{"compound": "LiCH3O3", "space_group": "Pna21", "system": "-1.5% biaxial strain in the (001) plane", "method": "PBE+D3(BJ)", "ΔE vs. the undeformed cell [meV per atom]": 0.435, "mean in-plane stress (negative in compression) [GPa]": -0.488}
{"compound": "β-Ga₂O₃", "system": "+2% [010] uniaxial strain", "method": "SevenNet-0+D3(BJ) (machine-learned potential)", "ΔE vs. the undeformed cell [meV per atom]": 2.877, "uniaxial stress (+ tensile, − compressive) [GPa]": 4.241}
{"compound": "Na3OCl", "space_group": "Pm-3m", "system": "+1% biaxial strain in the (001) plane", "method": "r2SCAN", "ΔE vs. the undeformed cell [meV per atom]": 0.982, "mean in-plane stress (negative in compression) [GPa]": 0.865}
{"compound": "tetragonal Hf₂Au", "space_group": "I4/mmm", "system": "(001) biaxial strain, ε = +0.75%", "method": "PET-MAD-S 1.6 (machine-learned potential)", "ΔE vs. the undeformed cell [meV per atom]": 0.430, "mean in-plane stress (negative in compression) [GPa]": 0.440}